Computed values

formula, case, functional, remark, result
a shorted capacitor of tetragonal (P4mm) PbTiO3 (001) between SrO-ended SrRuO3(001) electrodes, "17 cation planes thick, ending in TiO2, at -3% biaxial strain, cubic perovskite SrRuO3 strained to fit the film, abrupt single-domain model, planes counted from the interface that the polarization points away from", r2SCAN+rVV10, not checked against measurements, cation ⟨q_Bader⟩ in cation layer 1 2.27 e; cation ⟨q_Bader⟩ in cation layer 2 1.43 e; cation ⟨q_Bader⟩ in cation layer 3 2.28 e; cation ⟨q_Bader⟩ in cation layer 4 1.43 e; cation ⟨q_Bader⟩ in cation layer 5 2.28 e; cation ⟨q_Bader⟩ in cation layer 6 1.43 e
adsorbed CH3Br on N/Ti-terminated TiN(100), -, detailed balance with unit sticking on r2SCAN+rVV10//rev-vdW-DF2, the same calculation in rev-vdW-DF2 missed its lab check on binding energies, log10 of the desorption rate constant in s⁻¹ at 200 °C 9.4; log10 of the desorption rate constant in s⁻¹ at 300 °C 10.3; log10 of the desorption rate constant in s⁻¹ at 400 °C 10.9
*CH2CN + *O → *CHCN + *OH on Mo(110), -, rev-vdW-DF2, -, "r(C···H) of the scissile bond in the transition structure 1.60 Å; H–O distance in the transition state, forming bond 1.17 Å; ν_imag of the transition state (magnitude, slab frozen) 1229 cm-1; total net Bader charge of the adsorbed species in the TS geometry -2.20 e; ΔZPE‡ (forward) -0.14 eV"
O vacancy with added H near the interface of SiO2 on 4H-SiC(11-20), "in the amorphous SiO2, 0.6 Å away from interface 1", HSE06, one site in one model; the passivant doesn't stay bonded at the defect, "spin-only total magnetic moment of the supercell, charge state -1 0.00 Bohr magnetons; length of the shortest bond formed by the H atom, with O, charge state -1 0.981 Å; IAO atomic charge of H for the defect in charge state -1 0.38 e"